DFT results

bare GaN(10-10), Cl atom (in Cl2MoO2; bonded to Mo) of reacted MoO2Cl2 (split into ClMoO2 (on Ga and N) and Cl (on Ga)), coverage 1.01 per nm² by r2SCAN+rVV10 (remark: other products may be lower) -> d_Cl-Mo 2.26 angstrom, Δz above the uppermost heavy atom of the adsorbate-free surface 3.4 angstrom
clean Mo(110) surface, Cl atom (in ClMo; bonded to Mo) of reacted MoCl5 (split into ClMo (on Mo) and 4 × Cl (on Mo)), surface coverage 0.89 nm⁻² by r2SCAN+rVV10 (remark: other products may be lower) -> d_Cl-Mo 2.31 angstrom, Δz above the uppermost heavy atom of the adsorbate-free surface 4.1 angstrom
bare Ru(0001), Cl atom (in Cl2MoO; bonded to Mo) of the adsorbed product of the step MoO2Cl2 → MoOCl2* + O*, coverage 0.99 per nm² by r2SCAN+rVV10 (remark: the product may have lower forms) -> d_Cl-Mo 2.28 angstrom, Δz above the uppermost heavy atom of the adsorbate-free surface 3.8 angstrom
α-cristobalite SiO2(101) with 4.9 single silanols per nm², Cl atom (in Cl2H2MoO2; bonded to Mo) of the adsorbed product of the step O-MoCl3(OH)* + H2O → O-MoCl2(OH)2* + HCl (earlier: MoCl5 binds at O-H and loses Cl as HCl, then H2O replaces the grafted group's Cl with OH, releasing HCl), coverage 0.61 per nm² by r2SCAN+rVV10 (remark: the product may have lower forms) -> d_Cl-Mo 2.27 angstrom, Δz above the uppermost heavy atom of the adsorbate-free surface 3.1 angstrom
hydroxylated alpha-phase Al$_{2}$O$_{3}$ (0001) with 15.3 × 10¹⁴ bridging OH groups per cm², Cl atom (bonded to Mo; one of 3 alike) of intact adsorbed MoOCl4, surface coverage 0.73 nm⁻² by r2SCAN+rVV10 (remark: a bond of the surface opens) -> d_Cl-Mo 2.29 angstrom, Δz above the uppermost heavy atom of the adsorbate-free surface 5.0 angstrom
bare NiSi(010), in the setting Pnma, whose b is the shortest axis, Cl atom (bonded to Mo, and to Ni of the surface) of intact adsorbed MoOCl4, coverage 0.89 per nm² by r2SCAN+rVV10 (remark: the thin slab distorts; the surface is metastable, as it has a lower form; at best metastable, as a reacted form is lower) -> d_Cl-Mo 2.40 angstrom, chlorine–nickel bond distance to the surface 2.23 angstrom, Δz above the uppermost heavy atom of the adsorbate-free surface 2.5 angstrom
bare (010) β-Ga$_{2}$O$_{3}$, Cl atom (in ClMoO2; bonded to Mo, and to Ga of the surface) of the adsorbed product of the step MoO2Cl2 → MoO2Cl* + Cl*, surface coverage 0.73 nm⁻² by r2SCAN+rVV10 (remark: the surface is metastable, as it has a lower form; the product may have lower forms) -> d_Cl-Mo 2.63 angstrom, chlorine–gallium bond distance to the surface 2.26 angstrom, Δz above the uppermost heavy atom of the adsorbate-free surface 2.1 angstrom
clean W(110) surface, Cl atom (in Cl2MoO; bonded to Mo, and to 2 W of the surface) of the adsorbed product of the step MoO2Cl2 → MoOCl2* + O*, surface coverage 0.88 nm⁻² by r2SCAN+rVV10 (remark: the product may have lower forms) -> d_Cl-Mo 2.69 angstrom, distance from Cl to the nearest surface W atom 2.55 angstrom, longest adsorbate–surface Cl–W bond 2.65 angstrom, Δz above the uppermost heavy atom of the adsorbate-free surface 2.2 angstrom
Si(111) with a full monolayer of H, one bound to each top Si atom, Cl atom (in ClMoO2; bonded to Mo) of the adsorbed product of the step Si-H* + MoO2Cl2 → Si-MoO2Cl* + HCl, surface coverage 0.87 nm⁻² by r2SCAN+rVV10 (remark: the product may have lower forms) -> d_Cl-Mo 2.26 angstrom, Δz above the uppermost heavy atom of the adsorbate-free surface 3.5 angstrom